Calculated properties

According to HSE06 hybrid DFT, NbNi₇ intermetallic (space group P-6m2) has a formation energy from the elements of 0.06 eV per atom.
At the r2SCAN meta-GGA level, Pd₂CuAl₄ intermetallic (space group R-3m) shows a formation energy from the elements of -0.62 eV per atom.
According to r²SCAN+rVV10, zirconium molybdenum sulfide (ZrMoS₄) (space group C2/m) (remark: doubtful: it includes the strain energy of another functional's geometry) has a formation energy from the elements of -1.21 eV per atom.
According to DFT (PBEsol), ordered Mg₀.₃₇₅Zn₀.₆₂₅S₀.₇₅Se₀.₂₅ (space group P3m1) has a formation energy from the elements of -0.97 eV per atom.
According to HSE06 hybrid DFT, YLuBi₂ intermetallic (space group P4/mmm) has a formation energy from the elements of -1.05 eV per atom.
At the HSE06 hybrid DFT level, ordered Ga₀.₂₅Al₀.₇₅Sb₀.₂₅P₀.₂₅As₀.₅ (space group Imm2) (Imm2-ordered, unlike-pair fraction 50%) shows a formation energy from the elements of -0.48 eV per atom.
At the TM level, VCrFe (space group P4/nmm) (remark: doubtful) shows a formation energy from the elements of -0.09 eV per atom.
At the HSE06 hybrid DFT level, WPd₃ intermetallic (space group P4/mmm) (remark: doubtful: it includes the strain energy of another functional's geometry) shows a formation energy from the elements of -0.08 eV per atom.